Calculated properties

At the GGA-PBE level, LaNbO4 (Cmmm) shows an effective mass of electrons of 0.73 m_e.